DFT results

crystal, system, theory, C Bader charge (ground state) [e], "Bader charge on core-ionised C, counting the hole's positive charge [e]", core-hole-induced increase in the adsorbate's Bader electron count (overestimates CT), peak-to-peak variation of the initial-state carbon 1s shift among like atoms [eV]
α-cristobalite SiO2 (101) with silanol number αOH = 4.9 nm⁻² (single silanols), "C atom (in a molecule with no bond to the surface; bonded to 3 H and N; one of 4 alike) of intact adsorbed Mo(NtBu)2(NMe2)2, at a coverage of 0.61/nm²", r2SCAN on r2SCAN+rVV10 geometries, 0.38, -0.77, 0.04, 0.35
"OH-terminated m-HfO2(-111) (terminal OH: 2.3 nm⁻², bridging OH: 2.3 nm⁻²)", "C atom (in a molecule with no bond to the surface; bonded to 3 H and C; one of 2 alike) of intact adsorbed Ru(EtCp)2, at a coverage of 0.76/nm²", r2SCAN on r2SCAN+rVV10 geometries, -0.01, -1.10, 0.06, 0.29